Calculated properties

[CHGNet 0.3.0 (machine-learned potential)] CuSn₄ (Ccce, orthorhombic), biaxial ε_∥ = +1%, (001) plane: mean atomic volume = 24.9 Å3/atom
[GFN1-xTB (tight binding)] Ga₂AlAs₃ (Imm2, orthorhombic), biaxial ε_∥ = -1%, (001) plane: mean atomic volume = 23.0 Å3/atom
[PBE+D3(BJ)] VSn₃S₄Se₄ (P3̄m1, trigonal): mean atomic volume = 22.4 Å3/atom
[Tersoff (force field)] GeSi3 (R3m), +2% biaxial strain in the (0001) plane: mean atomic volume = 21.3 Å3/atom